r²SCAN predicts that HoNiC$_{2}$ (space group Amm2) has an E$_{form}$ of -0.47 eV/atom.
r²SCAN gives Ba$_{2}$Al$_{2}$Ge$_{3}$ (space group C2/m) an E$_{form}$ of -0.53 eV/atom.